When Al at the Σ13 (320)[001] symmetric tilt grain boundary in fcc Cu (substituting for Cu, 1.45 solute atoms per nm²) is calculated with PBEsol + Landauer transport (remark: the same calculation in r2SCAN missed its lab check on pure metals' clean boundaries; may not be converged), the RA_doped − RA_clean is -0.001 fΩ m², the resistance-area product is 0.114 fΩ m², the average electron reflection coefficient is 11.8 % and the G/A (Landauer) is 1.029 ×10¹⁵ S/m².
We ran PBEsol + Landauer transport on interstitial C at the asymmetric 35.4° grain boundary (1 -4 1)/(-11 -4 5) (Σ27) in fcc Rh (site ranked 16 of 129 from the most stable by a learned potential, 1.09 solute atoms per nm²) (remark: the same calculation in r2SCAN missed its lab check on pure metals' clean boundaries) and found that its RA_doped − RA_clean is 0.023 fΩ m², its resistance-area product is 0.478 fΩ m², its mean electron reflectance with the (1 -4 1) grain as the incident side is 53.0 %, its mean electron reflectance with the (-11 -4 5) grain as the incident side is 52.6 % and its G/A (Landauer) is 1.103 ×10¹⁵ S/m².
When C impurity atom in an interstitial site of the asymmetric 33.6° Σ33 (-2 -13 5)/(-3 -3 2) GB in bcc Mo (site ranked 3 of 76 from the most stable by a learned potential, 0.72 solute atoms per nm²) is calculated with r²SCAN + Landauer transport (remark: this method missed its lab check on pure metals' clean boundaries), the RA_doped − RA_clean is 0.047 fΩ m², the resistance-area product is 0.886 fΩ m², the mean electron reflectance with the (-2 -13 5) grain as the incident side is 52.2 %, the mean electron reflectance with the (-3 -3 2) grain as the incident side is 51.5 % and the G/A (Landauer) is 0.5851 ×10¹⁵ S/m².
We ran PBEsol + Landauer transport on Ti at the Σ11 (113) symmetric tilt boundary about [1-10] in fcc Ir (substituting for Ir, 1.17 solute atoms per nm²) (remark: the same calculation in r2SCAN missed its lab check on pure metals' clean boundaries; the solute hardly binds there; the solute's site lies off the boundary plane; may not be converged) and found that its RA_doped − RA_clean is 0.081 fΩ m², its resistance-area product is 0.360 fΩ m², its average electron reflection coefficient is 42.5 % and its G/A (Landauer) is 1.180 ×10¹⁵ S/m².
When interstitial C at the asymmetric 31° grain boundary (-5 -3 4)/(-3 2 1) in θ-CuAl2 (site ranked 1 of 95 from the most stable by a learned potential, 0.91 solute atoms per nm²) is calculated with LAK + Landauer transport (remark: the same calculation in r2SCAN missed its lab check on pure metals' clean boundaries), the RA_doped − RA_clean is 0.106 fΩ m², the resistance-area product is 1.14 fΩ m², the mean electron reflectance with the (-5 -3 4) grain as the incident side is 52.2 %, the mean electron reflectance with the (-3 2 1) grain as the incident side is 50.7 % and the G/A (Landauer) is 0.4512 ×10¹⁵ S/m².
When the interstitially C-doped Σ5 (310)[001] symmetric tilt GB in CsCl-type NiAl (1.29 solute atoms per nm²) is calculated with r²SCAN + Landauer transport (remark: this method missed its lab check on pure metals' clean boundaries), the RA_doped − RA_clean is 0.144 fΩ m², the resistance-area product is 0.718 fΩ m², the average electron reflection coefficient is 41.8 % and the G/A (Landauer) is 0.5823 ×10¹⁵ S/m².
When interstitial H at the Σ5 (310)[001] symmetric tilt grain boundary in CsCl-type RuAl (3.55 solute atoms per nm²) is calculated with LAK + Landauer transport (remark: the same calculation in r2SCAN missed its lab check on pure metals' clean boundaries), the RA_doped − RA_clean is -0.23 fΩ m², the resistance-area product is 2.33 fΩ m², the average electron reflection coefficient is 75.2 % and the G/A (Landauer) is 0.3228 ×10¹⁵ S/m².
When Cu at the (10-11)[1-210] symmetric tilt grain boundary in hcp Ru (substituting for Ru, 2.53 solute atoms per nm²) is calculated with r²SCAN + Landauer transport (remark: this method missed its lab check on pure metals' clean boundaries; may not be converged), the RA_doped − RA_clean is 0.193 fΩ m², the resistance-area product is 0.478 fΩ m², the average electron reflection coefficient is 43.7 % and the G/A (Landauer) is 0.9146 ×10¹⁵ S/m².